First-principles data

formula	system	functional	remark	length of the shortest ruthenium–ruthenium bond [angstrom]	Ru-Ru bond length (max) [angstrom]	interatomic distance of the Ru-O bond (substrate to adsorbate) [angstrom]
clean Ru(0001) surface	surface Ru atom (bonded to 9 Ru, and to O of the adsorbate; level with the adsorbate-free surface's top heavy atom; one of 2 alike) beside the adsorbed product of the step OMe* → H2C=O* + H* (earlier: OMe is adsorbed alone), coverage 0.99 per nm²	r²SCAN+rVV10	the product may have lower forms	2.58	2.76	2.12